Calculations on the vacancy–scandium complex (V_C–Sc_Si) in 4H-SiC (on the hexagonal site of C and the quasi-cubic site of Si, net spin 0 μB at charge -1 and 1 μB at charge -2) with DFT (r2SCAN) (remark: the spin is unsure; a lower electronic state was found; such values missed their lab check) yield a structural relaxation energy of the q = -1 state from the atomic positions of the q = -2 state of 0.44 eV, a Huang–Rhys factor in charge state -1, starting from the geometry of charge state -2 of 9.0, a ħΩ (charge -1, -1/-2 configuration coordinate) of 43 meV, a structural relaxation energy of the q = -2 state from the atomic positions of the q = -1 state of 0.45 eV, a Huang–Rhys factor in charge state -2, starting from the geometry of charge state -1 of 8.9 and a ħΩ (charge -2, -1/-2 configuration coordinate) of 45 meV.
Calculations on potassium substituting for aluminum (K_Al) in w-AlN (net spin 0 μB at charge +2 and 1 μB at charge +1) with DD-r2SCAN (remark: the spin is unsure; may be a broken-symmetry spin state; such values missed their lab check) yield a structural relaxation energy of the q = +2 state from the atomic positions of the q = +1 state of 0.84 eV, a Huang–Rhys factor in charge state +2, starting from the geometry of charge state +1 of 13, a ħΩ (charge +2, +2/+1 configuration coordinate) of 58 meV, a structural relaxation energy of the q = +1 state from the atomic positions of the q = +2 state of 0.86 eV, a Huang–Rhys factor in charge state +1, starting from the geometry of charge state +2 of 12 and a ħΩ (charge +1, +2/+1 configuration coordinate) of 63 meV.
Calculations on carbon substituting for oxygen (C_O) in ordered Hf0.5Zr0.5O2 (#7) (on the O site with 2 Hf + 2 Zr neighbours at a mean 2.19 Å, net spin 0 μB at charge +2 and 1 μB at charge +1, in a metastable form at charge +1) with HISS (remark: it has rearranged away from the named sites; one charge is never the lowest (negative U); such values missed their lab check) yield a structural relaxation energy of the q = +2 state from the atomic positions of the q = +1 state of 1.18 eV, a Huang–Rhys factor in charge state +2, starting from the geometry of charge state +1 of 38, a ħΩ (charge +2, +2/+1 configuration coordinate) of 26 meV, a structural relaxation energy of the q = +1 state from the atomic positions of the q = +2 state of 1.11 eV, a Huang–Rhys factor in charge state +1, starting from the geometry of charge state +2 of 34 and a ħΩ (charge +1, +2/+1 configuration coordinate) of 27 meV.
With DFT (r2SCAN), we obtain for C on O's site in HfO2 (Pca21) (on the O site with 4 Hf neighbours at a mean 2.18 Å, net spin 1 μB at charge +5 and 0 μB at charge +4) (remark: it has rearranged away from the named sites; one charge is never the lowest (negative U); an unsure charge correction; a lower structure may be missing; such values missed their lab check) a structural relaxation energy of the q = +5 state from the atomic positions of the q = +4 state of 1.39 eV, a Huang–Rhys factor in charge state +5, starting from the geometry of charge state +4 of 32, a ħΩ (charge +5, +5/+4 configuration coordinate) of 39 meV, a structural relaxation energy of the q = +4 state from the atomic positions of the q = +5 state of 1.59 eV, a Huang–Rhys factor in charge state +4, starting from the geometry of charge state +5 of 34 and a ħΩ (charge +4, +5/+4 configuration coordinate) of 43 meV.
Calculations on selenium substituting for oxygen (Se_O) in monoclinic Ga2O3 (on the O site with 3 Ga neighbours at a mean 1.91 Å, net spin 0 μB at charge +4 and 1 μB at charge +3, in a metastable form at charge +4) with hybrid DFT (HSE06) (remark: it has rearranged away from the named sites; one charge is never the lowest (negative U); an unsure charge correction; such values missed their lab check) yield a structural relaxation energy of the q = +4 state from the atomic positions of the q = +3 state of 2.31 eV, a Huang–Rhys factor in charge state +4, starting from the geometry of charge state +3 of 46, a ħΩ (charge +4, +4/+3 configuration coordinate) of 47 meV, a structural relaxation energy of the q = +3 state from the atomic positions of the q = +4 state of 2.05 eV, a Huang–Rhys factor in charge state +3, starting from the geometry of charge state +4 of 74 and a ħΩ (charge +3, +4/+3 configuration coordinate) of 25 meV.
With DD-r2SCAN, we obtain for the hydrogen–gallium complex (H_i–Ga_Al) in α-Al2O3 (#167) (net spin 1 μB at charge -2 and 0 μB at charge -3, in a metastable form at charge -3) (remark: the pair isn't bound at some charges; such values missed their lab check) a structural relaxation energy of the q = -2 state from the atomic positions of the q = -3 state of 1.59 eV, a Huang–Rhys factor in charge state -2, starting from the geometry of charge state -3 of 23, a ħΩ (charge -2, -2/-3 configuration coordinate) of 61 meV, a structural relaxation energy of the q = -3 state from the atomic positions of the q = -2 state of 1.51 eV, a Huang–Rhys factor in charge state -3, starting from the geometry of charge state -2 of 23 and a ħΩ (charge -3, -2/-3 configuration coordinate) of 58 meV.
Calculations on lanthanum substituting for germanium (La_Ge) in ordered Ge0.25Si0.75 (#115) (an ordered alloy) with r2SCAN with HSE06 band edges (remark: a charge may not be stable; unreliable, as a larger cell changes the relaxation energy greatly; this method missed its lab check on levels) yield a relaxation energy E_rel (hole capture, initial charge -1) of 0.20 eV.
Calculations on aluminum substituting for tin (Al_Sn) in rutile SnO2 (#136) (net spin 2 μB at charge +1 and 1 μB at charge 0) with hybrid DFT (HSE06) (remark: from an extrapolated curve; such values missed their lab check) yield a structural relaxation energy of the q = +1 state from the atomic positions of the q = 0 state of 1.09 eV and a Huang–Rhys factor in charge state +1, starting from the geometry of charge state 0 of 33.